A two-dimensional crystal of Bi2 Se2 Te1 (R3m) (2 layers) was studied in rVV10 (remark: doubtful), where its electron affinity (EA) equals 4.76 eV.
Within r2SCAN+D3(BJ)-ATM, a (010)-oriented surface of Ag2 Si1 Te3 (Cc) (6.6 Å film) is found to have an electron affinity (EA) of 5.09 eV.
Within WC, a (11-20)-oriented surface of Li1 N3 (R-3m) (8.1 Å film) is found to have an electron affinity (EA) of 2.51 eV.
A (11-20)-oriented surface of Ca1 La1 P1 Te1 (R3m) (10.8 Å film) was studied in DFT-LDA, where its electron affinity (EA) equals 3.49 eV.
A two-dimensional crystal of Ge1 S1 Se3 Sn1 (P21/m) (2 layers) was studied in r2SCAN+D3(BJ), where its electron affinity (EA) equals 5.62 eV.
Within GGA-PBEsol, the (100) surface of Sr2Zn3As2O2 (I4/mmm) (8.1 Å film) is found to have an electron affinity (EA) of 3.35 eV.
A (110)-oriented surface of Ba4 Cl4 Si1 (C2/m) (13.2 Å film) was studied in r2SCAN meta-GGA, where its electron affinity (EA) equals 1.85 eV.
Within revTPSS, a two-dimensional crystal of Ge1 Se4 Sn1 is found to have an electron affinity (EA) of 5.50 eV.
Within rMS-RPBEl, a (110)-oriented surface of Ge1 Mg1 N2 (I-42d) (8.3 Å film) is found to have an electron affinity (EA) of 3.06 eV.
A (10-11)-oriented surface of Ba1 Ca2 P2 (P-3m1) (10.8 Å film) was studied in r2SCAN+D3(BJ)-ATM+SOC, where its electron affinity (EA) equals 1.55 eV.
A (100)-oriented surface of Na1 O4 Pr1 Ti1 (P4/nmm) (3.7 Å film) was studied in GGA-PBEsol, where its electron affinity (EA) equals 2.67 eV.
A thin (001)-oriented layer of K1 Na1 Se2 Zn1 (about 8 Å thick (on the ordered crystal's own axes)) was studied in HISS, where its electron affinity (EA) equals 2.28 eV.
A two-dimensional crystal of Bi2 Sb2 Se3 Te3 (P2/m) (2 layers) was studied in HSE06+D3, where its electron affinity (EA) equals 4.78 eV.
Within HSE06 hybrid DFT, a (010)-oriented surface of Mg1 Te4 Y2 (C2/m) (4.3 Å film) is found to have an electron affinity (EA) of 3.48 eV.
Within WC, a (110)-oriented surface of anatase (TiO2) (6.7 Å film) is found to have an electron affinity (EA) of 4.34 eV. In experiments on TiO2 (anatase, I41/amd), the electron affinity is 4.2 eV.
A (001)-oriented surface of Bi1 Cl1 F2 (Cmcm) (14.3 Å film) was studied in HSE06 hybrid DFT, where its electron affinity (EA) equals 4.34 eV.